## amorphous InGaZnO$_{4}$ surface with 6.9 OH groups per nm², band of the C-C stretch of CH3 bonded to C (one mode per cell) at the reacting site before the step O-H* + O-ZnEt* → (O)2Zn* + C2H6 (earlier: ZnEt2 binds at O-H and loses Et as C2H6), cell area 1.2 nm²
PBEsol results
remark: not checked against measurements; one small patch, and a learned potential made the glass; rough, from few k-points
infrared intensity (per cell, summed over both in-plane directions): 5.7 km/mol

## complex of MoO$_{2}$(CH$_{3}$)Cl with Ga(CH$_{3}$)$_{2}$Cl formed when MoO$_{2}$Cl$_{2}$ and Ga(CH$_{3}$)$_{3}$ exchange ligands in the gas phase, S = 0
PBE0-D3(BJ)//ωB97X-D3(BJ) results
remark: not checked against measurements
enthalpy at 298 K relative to the separated reactants: -96.8 kJ/mol